DFT results

| compound | space group | case | theory | nearest B–N separation [Å] | separation of the boron atom from the closest ideal B-neighboring nitrogen lattice site [Å] | boron hopping distance [Å] |
|---|---|---|---|---|---|---|
| TaN | P-6m2 | B diffusing interstitially, at rest B takes a site of N and pushes that atom out, at the highest saddle for diffusion within the (001) plane, B next to 2 N | DFT-r2SCAN | 1.51 | 1.37 | 1.09 |